DFT results

With HSE06, we obtain for a HgPb$_2$O$_2$Cl$_2$(010) slab (space group C2/m) (9.7 Å thick film) an electron affinity of 2.73 eV.
With HSE06+D3(BJ), we obtain for a 2D sheet of ZnSnSe$_2$ (space group P6$_3$mc) (number of layers: 3) (remark: doubtful) an electron affinity of 6.29 eV.